Simulation summary

## Ni4Ir(110) (I4/m), d_slab = 11.9 Å
PBEsol+DMFT results
largest lasting moment of a d shell in the paramagnet: 0.437 μB
largest instantaneous moment of a d shell: 1.059 μB
mass enhancement of the quasiparticles: 1.737